Calculated properties

Q: What does DD-PBE0 give for interstitial O in amorphous Ga2O3 (at a site where it rests at charge 0 as a peroxide ion, with O bonded to Ga at 1.88 Å, Ga at 2.15 Å, and O bonded to Ga at 1.98 Å, Ga at 2.08 Å) (remark: a learned potential made the glass; not checked against measurements, and a related check on crystals missed; one site in one model)?
A: The transition level (0/−2) below Ec is 2.35 eV and the transition level (0/−2) above Ev is 2.39 eV.

Task: estimate the HSE06 on r²SCAN geometries result for a Zn atom (bonded to 4 O; 3.55 Å from the defect) at an O vacancy holding one H (charge +1; as H on metal; the missing O was bonded to 2 Ga and 2 Zn; nearest metals Ga at 1.8 Å, Zn at 2.0 Å, Ga at 2.5 Å, Zn at 2.7 Å and Zn at 2.9 Å) in amorphous oxide of Ga and Zn in the atomic ratio 1:1 (remark: such values missed their lab check; a learned potential made the glass).
Answer: ⁶⁷Zn NMR quadrupolar coupling parameter C_Q -19.2 MHz

Q: What does rev-vdW-DF2 give for the elementary step SiF2* → SiF* + F* on O-covered Mo(110) with 10.7 preadsorbed O atoms per nm² (1.12 nm² cell) (remark: not checked against measurements; the layer rearranges into a higher form than its reference, and a lower one may exist; the layer has a lower arrangement that the search missed)?
A: The ΔE of reaction with adsorbates at infinite separation is -0.33 eV.

Task: estimate the rev-vdW-DF2 on r²SCAN+rVV10 geometries result for the reaction P=O + H2O → P(OH)-OH of one molecule with one P=O bond in borophosphosilicate glass with three B and two P to 14 Si (modelled as Si28B6P4O75) (at one 1.46 Å bond picked for a low transition state, with the attacked P bonded to 4 O, and the double bond's O to 1 P) (remark: the same calculation in r2SCAN+rVV10 missed its lab check on reaction energies; the glass is a bond-switching model; other bonds change too).
Answer: energy change on reaction, starting from the free gas and the gas-free glass (negative when favoured) 0.05 eV